Calculated properties

Compound  Symmetry  System  Functional  Remark  Calculated band gap [eV]
Ca₂As₂O₇ (calcium pyroarsenate)  P1̄  -  PBE0-1/3  -  7.2
GeSiC  Ima2  at 3 GPa  r²SCAN+D3(BJ)  -  0.0
Cu6PbWS8  F-43m  -  CAM-B3LYP  -  3.1
Pd5PtSn8  P2/m  -  optB88-vdW  -  0.0
Sr₃TiSiO₇  I4mm  -  HLE17  -  1.7
MnZnF₄  Pnc2  -  r²SCAN50  not the ground state  8.4
NbIr₂  Cmcm  in the CrIr₂ lattice  HSE06  -  0.0
BaSrS₂O₈  P3̄m1  -  LMBJ  -  8.0